DFT results

Task: estimate the TASK on r2SCAN+rVV10 geometries result for a polar Pca2_1 Hf0.5Zr0.5O2(001) slab between the (110) faces of two molybdenum electrodes shorted together (8 cation planes thick, ordered alloy, bcc Mo strained to fit the film, abrupt single-domain model, polarization counted from cubic fluorite, with 1/2 O removed and 1/2 F added for each outermost cation at its top interface, at the top electrode) (remark: the same calculation in r2SCAN+rVV10 missed its lab check; includes any change in the interface's bonding).
Answer: Φn(P away from electrode) − Φn(P toward electrode) -0.01 eV

Task: estimate the TASK on r2SCAN+rVV10 geometries result for a short-circuited TiN(111)/Hf0.5Zr0.5O2(001)/TiN(111) capacitor with a polar Pca2_1 film and Ti-terminated electrodes (8 cation planes thick, ordered alloy, rock-salt TiN strained to fit the film, abrupt single-domain model, polarization counted from cubic fluorite, with 1 O removed for each outermost cation at its top interface, at the bottom electrode) (remark: the same calculation in r2SCAN+rVV10 missed its lab check; a band edge is near the Fermi level in r2SCAN+rVV10, so carriers may spill into the film; includes any change in the interface's bonding).
Answer: Φn(P away from electrode) − Φn(P toward electrode) 0.38 eV

Task: estimate the LDA on r2SCAN+rVV10 geometries result for the short-circuited Pt/PbTiO3/Pt heterostructure (tetragonal P4mm film, all layers (001)-oriented) (thickness 17 cation planes, terminated by TiO2, in-plane biaxial strain -1%, face-centered cubic platinum strained to match the ferroelectric, abrupt junctions, single-domain state) (remark: the same calculation in r2SCAN+rVV10 missed its lab check; includes any change in the interface's bonding).
Answer: Φn(P away from electrode) − Φn(P toward electrode) 0.05 eV

Task: estimate the RPBE on r2SCAN+rVV10 geometries result for a shorted capacitor of polar (Pca21) Hf0.5Zr0.5O2 (001) between W(110) electrodes (8 cation planes thick, ordered alloy, bcc W strained to fit the film, abrupt single-domain model, polarization counted from cubic fluorite, with La in place of all the outermost cations and 1/2 O removed for each outermost cation at its top interface, at the bottom electrode) (remark: the same calculation in r2SCAN+rVV10 missed its lab check; includes any change in the interface's bonding).
Answer: Φn(P away from electrode) − Φn(P toward electrode) -0.39 eV

Task: estimate the r2SCAN+rVV10 result for a shorted capacitor of wurtzite Al0.67Sc0.33N (0001) between Al-ended IrAl(001) electrodes (8 cation planes thick, ordered alloy with zigzag chains of the rarer cation, CsCl-type IrAl strained to fit the film, abrupt single-domain model) (remark: this method missed its lab check; the electrode is strained by up to 5.7%; includes any change in the interface's bonding).
Answer: Φn(P away from electrode) − Φn(P toward electrode) -1.24 eV, electron barrier for polarization away from the electrode minus that for polarization toward it, with the difference scaled to a thick film -1.13 eV and effective interfacial screening length -0.047 angstrom

Q: What does spin-polarized r2SCAN+rVV10 on geometries relaxed without spin give for a shorted capacitor of tetragonal (P4mm) PbTiO3 (001) between SrO-ended SrRuO3(001) electrodes (17 cation planes thick, ending in TiO2, at -2% biaxial strain, cubic perovskite SrRuO3 strained to fit the film, abrupt single-domain model) (remark: the same calculation in r2SCAN+rVV10 missed its lab check; sensitive to spin; carriers spilled into the film in r2SCAN+rVV10, so barriers and fields reflect a pinned band edge, not the interface; includes any change in the interface's bonding)?
A: The Φn(P away from electrode) − Φn(P toward electrode) is 1.96 eV.

Q: What does r2SCAN+rVV10 give for FE BaTiO3 (tetragonal, P4mm, (001) orientation) between the Ru-terminated faces of two RuAl(001) electrodes shorted together (16 cation planes thick, ending in TiO2 below and BaO above, CsCl-type RuAl strained to fit the film, abrupt single-domain model, at the top electrode) (remark: this method missed its lab check; the electrode is strained by up to 5.9%; carriers spilled into the film in r2SCAN+rVV10, so barriers and fields reflect a pinned band edge, not the interface; includes any change in the interface's bonding)?
A: The Φn(P away from electrode) − Φn(P toward electrode) is 0.04 eV, the electron barrier for polarization away from the electrode minus that for polarization toward it, with the difference scaled to a thick film is 0.05 eV and the effective interfacial screening length is 0.007 angstrom.

Q: What does r2SCAN+rVV10 give for a short-circuited capacitor of tetragonal P4mm PbTiO3(001) with TiN(001) electrodes (17 cation planes thick, ending in TiO2, rock-salt TiN strained to fit the film, abrupt single-domain model) (remark: this method missed its lab check; the electrode is strained by up to 8.1%; sensitive to the k-mesh; carriers spilled into the film in r2SCAN+rVV10, so barriers and fields reflect a pinned band edge, not the interface; includes any change in the interface's bonding)?
A: The Φn(P away from electrode) − Φn(P toward electrode) is 0.39 eV, the electron barrier for polarization away from the electrode minus that for polarization toward it, with the difference scaled to a thick film is 0.45 eV and the effective interfacial screening length is 0.022 angstrom.

Task: estimate the TASK on r2SCAN+rVV10 geometries result for a polar Pca2_1 Hf0.5Zr0.5O2(111) slab between the (0001) faces of two ruthenium electrodes shorted together (6 cation planes thick, ordered alloy, hcp Ru strained to fit the film, abrupt single-domain model, polarization counted from cubic fluorite, with 1/2 O removed for each outermost cation at its top interface, at the bottom electrode) (remark: the same calculation in r2SCAN+rVV10 missed its lab check; includes any change in the interface's bonding).
Answer: Φn(P away from electrode) − Φn(P toward electrode) -0.27 eV

Q: What does r2SCAN+rVV10 give for a shorted capacitor of wurtzite Al0.75Sc0.25N (0001) between Zr(0001) electrodes (8 cation planes thick, ordered alloy with zigzag chains of the rarer cation, hcp Zr strained to fit the film, single domain) (remark: this method missed its lab check; an interface reacted; includes any change in the interface's bonding)?
A: The Φn(P away from electrode) − Φn(P toward electrode) is -0.95 eV, the electron barrier for polarization away from the electrode minus that for polarization toward it, with the difference scaled to a thick film is -0.90 eV and the effective interfacial screening length is -0.034 angstrom.

Q: What does LDA on r2SCAN+rVV10 geometries give for the Pt(111)/w-Al0.67Sc0.33N(0001)/Pt(111) capacitor in short circuit (8 cation planes thick, ordered alloy with zigzag chains of the rarer cation, at +2% biaxial strain, fcc Pt strained to fit the film, abrupt single-domain model) (remark: the same calculation in r2SCAN+rVV10 missed its lab check; includes any change in the interface's bonding)?
A: The Φn(P away from electrode) − Φn(P toward electrode) is -0.08 eV.

Q: What does RPBE on r2SCAN+rVV10 geometries give for the short-circuited Al/KNbO3/Al heterostructure (tetragonal P4mm film, all layers (001)-oriented) (17 cation planes thick, ending in KO, fcc Al strained to fit the film, abrupt single-domain model) (remark: the same calculation in r2SCAN+rVV10 missed its lab check; an electrode reconstructed; sensitive to the k-mesh; carriers spilled into the film in r2SCAN+rVV10, so barriers and fields reflect a pinned band edge, not the interface; includes any change in the interface's bonding)?
A: The Φn(P away from electrode) − Φn(P toward electrode) is 0.25 eV.

Task: estimate the r2SCAN+rVV10 result for a shorted capacitor of wurtzite AlN (0001) between Ag(110) electrodes (8 cation planes thick, fcc Ag strained to fit the film, abrupt single-domain model) (remark: this method missed its lab check; the electrode is strained by up to 7.0%; an electrode reconstructed; includes any change in the interface's bonding).
Answer: Φn(P away from electrode) − Φn(P toward electrode) 1.41 eV, electron barrier for polarization away from the electrode minus that for polarization toward it, with the difference scaled to a thick film 1.50 eV and effective interfacial screening length 0.049 angstrom

Task: estimate the PBEsol on r2SCAN+rVV10 geometries result for the short-circuited Pt/BaTiO3/Pt heterostructure (tetragonal P4mm film, all layers (001)-oriented) (25 cation planes thick, ending in TiO2, fcc Pt strained to fit the film, abrupt single-domain model) (remark: the same calculation in r2SCAN+rVV10 missed its lab check; carriers spilled into the film in r2SCAN+rVV10, so barriers and fields reflect a pinned band edge, not the interface; includes any change in the interface's bonding).
Answer: Φn(P away from electrode) − Φn(P toward electrode) 0.50 eV

Task: estimate the RPBE on r2SCAN+rVV10 geometries result for a shorted capacitor of polar (Pca21) Hf0.5Zr0.5O2 (001) between Si-ended CoSi2(001) electrodes (8 cation planes thick, ordered alloy, fluorite-type CoSi2 strained to fit the film, abrupt single-domain model, polarization counted from cubic fluorite) (remark: the same calculation in r2SCAN+rVV10 missed its lab check; the electrode is strained by up to 5.1%; includes any change in the interface's bonding).
Answer: Φn(P away from electrode) − Φn(P toward electrode) 0.08 eV